First-principles data

| Compound | Symmetry | System | Method | Remark | Result |
|---|---|---|---|---|---|
| Al₄Si | I4/m, #87 | - | PBEsol | - | electronic density of states near the Fermi level (within about 0.2 eV) 0.396 states/eV per atom; unscreened plasma energy averaged over polarisation directions 11.54 eV; ħω_p,ab 11.44 eV; Drude ħω_p (c-axis component) 11.74 eV; direction-averaged ρλ 5.243 10⁻¹⁶ Ω m²; basal-plane ρλ 5.294 10⁻¹⁶ Ω m² |
| Ba₃CuN₂O | P4/mmm, #123 | - | LAK | doubtful: a missing or small moment may come from starting with too little spin, or none | electronic density of states near the Fermi level (within about 0.2 eV) 0.503 states/eV per atom |
| 3R-TaSe₂ | R3m, #160 | - | LDA | - | electronic density of states near the Fermi level (within about 0.2 eV) 0.817 states/eV per atom; Fermi-surface average of vF 2.641 10⁵ m/s |
| PtSi4C4Sn | P3m1 | +1.5% biaxial strain in the (11-20) plane | HSE06 | - | electronic density of states near the Fermi level (within about 0.2 eV) 0.130 states/eV per atom; strain energy 7.082 meV atom⁻¹; average in-plane stress (σxx + σyy)/2 (tensile > 0) 5.754 GPa |
| Nb₃CrC₄ | Pm3̄m, #221 | -1% biaxial strain in the (001) plane | MS1 | - | electronic density of states near the Fermi level (within about 0.2 eV) 0.286 states/eV per atom; spin polarization ratio near the Fermi energy -3.94 %; largest atomic spin magnetic moment 2.327 Bohr magnetons; strain energy 5.024 meV atom⁻¹; average in-plane stress (σxx + σyy)/2 (tensile > 0) -7.897 GPa |
| YRh | Pm3̄m, #221 | on the lattice of ScRh | LDA | - | electronic density of states near the Fermi level (within about 0.2 eV) 0.520 states/eV per atom; Fermi-surface average of vF 5.120 10⁵ m/s |
| Y₃InO | Pm3̄m, #221 | - | r²SCAN | - | electronic density of states near the Fermi level (within about 0.2 eV) 0.591 states/eV per atom; polycrystalline shear modulus in the Voigt-Reuss-Hill approximation 50.64 GPa; Hill-averaged Young's modulus 127.3 GPa; stiffness matrix element C11 151.7 GPa; stiffness matrix element C12 54.86 GPa; stiffness matrix element C44 52.18 GPa |
| Cd4SSe3 | Pmmm | - | optB86b-vdW | - | electronic density of states near the Fermi level (within about 0.2 eV) 0.265 states/eV per atom |
| AlB2-type TaB₂ | P6/mmm, #191 | +2.4% biaxial strain in the (10-10) plane, other dimensions held | PBEsol | - | electronic density of states near the Fermi level (within about 0.2 eV) 0.367 states/eV per atom; Fermi-surface average of vF 8.222 10⁵ m/s; strain energy 23.43 meV atom⁻¹; average in-plane stress (σxx + σyy)/2 (tensile > 0) 16.40 GPa |
| Sr₂Au₂GeSi | P4mm, #99 | on the lattice of Sr2Rh2GeSi | optB86b-vdW | doubtful: it relaxed to a cell whose proportions differ from the given one's by over 8% | electronic density of states near the Fermi level (within about 0.2 eV) 0.497 states/eV per atom |
| Ti₃Cu | Pm3̄n, #223 | on the lattice of Ti3Pd | PBEsol | - | electronic density of states near the Fermi level (within about 0.2 eV) 1.295 states/eV per atom |
| MoVS2Se2 | P3m1 | - | BEEF-vdW | - | electronic density of states near the Fermi level (within about 0.2 eV) 0.195 states/eV per atom; spin polarization ratio near the Fermi energy -61.48 %; polycrystalline shear modulus in the Voigt-Reuss-Hill approximation 19.63 GPa; Hill-averaged Young's modulus 48.48 GPa; stiffness matrix element C11 153.9 GPa; stiffness matrix element C12 41.64 GPa |